Simulation summary

Crystal & Space group & Case & Functional & Result \\
\hline
InGaTe2 & I222 & +0.75% uniaxial strain along [100] & PBE & elastic strain energy 0.219 meV/atom; uniaxial tensile stress (negative in compression) 0.367 GPa \\
C & - & 2D slab, in-plane εxx = εyy = -1.6% & SCAN & elastic strain energy 19.31 meV/atom; mean normal membrane stress (tension positive) -7.526 N/m \\
orthorhombic HfMo2P6Sr & Pma2, No. 28 & biaxially strained by +1% in the (001) plane & PET-OMAD-S (machine-learned potential) & elastic strain energy 2.353 meV/atom; mean in-plane stress (negative in compression) 2.174 GPa \\
trigonal AsHfI & P3m1, No. 156 & biaxially strained by +2% in the (0001) plane & PBE+D3(BJ) & elastic strain energy 6.919 meV/atom; mean in-plane stress (negative in compression) 2.002 GPa \\
trigonal CaCd2P2 & P-3m1, No. 164 & biaxially strained by +2% in the (0001) plane & PBEsol & elastic strain energy 7.102 meV/atom; mean in-plane stress (negative in compression) 2.716 GPa \\
cubic AsBaCeNaO6 & F-43m, No. 216 & -4.5% (001) biaxial strain, out-of-plane dimension fixed & PBEsol & elastic strain energy 75.63 meV/atom; mean in-plane stress (negative in compression) -22.12 GPa \\
tetragonal AlInSb2 & P-4m2, No. 115 & biaxially strained by -2.25% in the (001) plane & TPSS & elastic strain energy 7.725 meV/atom; mean in-plane stress (negative in compression) -1.639 GPa \\
KLaAu4O8 & I-4 & +2% biaxial strain in the (001) plane, other dimensions held & SevenNet-0 (machine-learned potential) & elastic strain energy 6.129 meV/atom; mean in-plane stress (negative in compression) 3.159 GPa \\
monoclinic Sb8Se9Te3 & Pm, No. 6 & -0.5% [010] uniaxial strain & PET-OMat-S+D3(BJ) (machine-learned potential) & elastic strain energy 0.093 meV/atom; uniaxial tensile stress (negative in compression) -0.227 GPa \\
Hf2ZrSiO8 & I-4m2 & +1.5% biaxial strain in the (001) plane & PBEsol & elastic strain energy 5.640 meV/atom; mean in-plane stress (negative in compression) 5.115 GPa \\
SnGe2SeTe2 & P3m1 & +1.5% biaxial strain in the (0001) plane, other dimensions held & PET-OMAD-S (machine-learned potential) & elastic strain energy 3.556 meV/atom; mean in-plane stress (negative in compression) 1.446 GPa \\
monoclinic GeSi3W2 & Cm, No. 8 & -3.6% (001) biaxial strain, out-of-plane dimension fixed & MACE-MPA-0 (machine-learned potential) & elastic strain energy 82.79 meV/atom; mean in-plane stress (negative in compression) -28.68 GPa \\
orthorhombic GeNi2Si & Pmc2_1, No. 26 & biaxially strained by +2.4% in the (001) plane & MACE-MPA-0 (machine-learned potential) & elastic strain energy 8.024 meV/atom; mean in-plane stress (negative in compression) 4.030 GPa \\
SnSi4C2Ge3 & Cm & +1% uniaxial strain along [001] & PET-OMat-S (machine-learned potential) & elastic strain energy 0.993 meV/atom; uniaxial tensile stress (negative in compression) 1.837 GPa \\
cubic BaHfO6SrTi & F-43m, No. 216 & biaxially strained by +2.4% in the (110) plane & PET-OMat-S (machine-learned potential) & elastic strain energy 12.85 meV/atom; mean in-plane stress (negative in compression) 5.595 GPa \\
hexagonal MoSSe & P-6m2, No. 187 & biaxially strained by +2.4% in the (0001) plane & PET-OMAD-S+D3(BJ) (machine-learned potential) & elastic strain energy 15.71 meV/atom; mean in-plane stress (negative in compression) 5.804 GPa \\
W2Co2CS & Pmn21 & +3% uniaxial strain along [010], other dimensions held & SevenNet-0 (machine-learned potential) & elastic strain energy 10.53 meV/atom; uniaxial tensile stress (negative in compression) 9.083 GPa \\
GaB5N5P & P3m1 & -2.4% biaxial strain in the (0001) plane & PBE & elastic strain energy 17.07 meV/atom; mean in-plane stress (negative in compression) -14.17 GPa \\
trigonal HfS4Sn & P-3m1, No. 164 & biaxially strained by +1.2% in the (0001) plane & PET-OMat-S+D3(BJ) (machine-learned potential) & elastic strain energy 3.370 meV/atom; mean in-plane stress (negative in compression) 1.956 GPa \\
rhombohedral Ga3InO6 & R3, No. 146 & +2% (0001) biaxial strain, out-of-plane dimension fixed & PET-OMAD-S (machine-learned potential) & elastic strain energy 12.61 meV/atom; mean in-plane stress (negative in compression) 9.177 GPa \\
PbSi4C5 & R3m & -1.2% biaxial strain in the (0001) plane & PBE & elastic strain energy 5.180 meV/atom; mean in-plane stress (negative in compression) -5.626 GPa \\
orthorhombic AlGaNP & Pmm2, No. 25 & +2% (001) biaxial strain, out-of-plane dimension fixed & SevenNet-l3i5 (machine-learned potential) & elastic strain energy 7.261 meV/atom; mean in-plane stress (negative in compression) 3.728 GPa \\
GaAl3As4 & Cm & +4.5% shear strain between [001] and [010] & GFN1-xTB (tight binding) & elastic strain energy 3.938 meV/atom; shear stress 1.259 GPa \\
tetragonal AgCuSn & I4/mmm, No. 139 & +1.2% [110] uniaxial strain & PET-OMAD-S (machine-learned potential) & elastic strain energy 0.589 meV/atom; uniaxial tensile stress (negative in compression) 0.850 GPa \\